Calculations on Hf2N2S (space group Immm, no. 71) with DFT-HSE06 yield a calculated lowest direct bandgap of 3.176 eV. Calculations on CaAg2GeS4 (space group I222, no. 23) ([100] axis strained uniaxially by +0.75%) with MS0 yield a volume of 23 Å³ per atom. Calculations on Y3PdZn2 (space group P-3m1, no. 164) with r2SCAN+SOC yield a formation enthalpy of -0.6 eV/atom. With DFT-PBEsol, we obtain for Cu2CdTiS4 (space group I-42m, no. 121) ([100] axis strained uniaxially by -1.5%) (remark: doubtful) a relative permittivity εr (electronic contribution, averaged over directions) of 11.21 and a long-wavelength refractive index n∞ averaged over polarisation directions of 3.348. With HSE12s, we obtain for LiBa2CuAs2 (space group P-6m2, no. 187) a calculated band gap Eg of 1.0 eV. With DFT-HSE06, we obtain for ordered Al0.5In0.5P0.25As0.25Sb0.5 (space group Fmm2, no. 42) a volume of 28 Å³ per atom. With DFT-HSE06, we obtain for Sc3SbSe2 (space group Immm, no. 71) (at 0.5 GPa) a density of states within about 0.2 eV of the Fermi energy of 0.422 states/eV per atom. Calculations on CoCu2Sn2 (space group P-6m2, no. 187) with SOGGA yield a volume of 16 Å³ per atom. Calculations on Lu2HfO5 (space group Cmcm, no. 63) with DFT-HSE06 yield a calculated band gap Eg of 5.8 eV. With DFT-PBEsol, we obtain for CaYIr3Rh (space group R3m) a bulk modulus K of 191 GPa. With DFT-HSE06, we obtain for AgLi2PS4 (space group I-42m, no. 121) (strained +6.75% in shear between [100] and [001]) a mean nearest-neighbor separation of 2.202 Å, a minimum first-shell distance around Ag of 2.604 Å and a maximum first-shell Ag–neighbour separation r_max of 2.630 Å. With DD-r2SCANH, we obtain for CsZn2GaSe4 (space group I222, no. 23) a calculated band gap Eg of 3.4 eV. Calculations on Cd3Zn4Se7 (space group R3m, no. 160) with DFT-PBEsol yield a C13 of 38.85 GPa, a C33 of 105.3 GPa, a C44 of 17.90 GPa, a Poisson's ratio from the Hill-averaged bulk and shear moduli of 0.338, a longitudinal sound velocity vl (polycrystalline) of 3.943 km s⁻¹ and a transverse wave speed cT in a polycrystalline solid of 1.953 km s⁻¹. With DFT-r2SCAN, we obtain for RbKO (space group F-43m, no. 216) (remark: doubtful) a mh* (harmonic average over directions) of 3.650 m_e. With DFT-HSE06, we obtain for MgAuZn2Se4 (space group I-42m, no. 121) (ε_biax = +2.4% in the (001) plane, all other strains zero) a lowest Γ-point phonon frequency excluding acoustic modes (imaginary reported as negative) of 39.47 cm⁻¹. Calculations on Pb3Si2 (space group R-3m, no. 166) with optB88-vdW yield a density of states within about 0.2 eV of the Fermi energy of 0.187 states/eV per atom.